Crystal & System & Method & Remark & 2D elastic constant C11 of one layer [N/m] & 2D elastic constant C12 of one layer [N/m] \\
\hline
α-In₂Se₃ bilayer with outward-facing fourfold-coordinated sides along the AbBcA BaCcB → AbBcA CbAaC sliding path & strain: -4% biaxial, stacking order: bottom → top, anions: uppercase & optB86b-vdW & not checked against measurements & 85.5 & 38.7 \\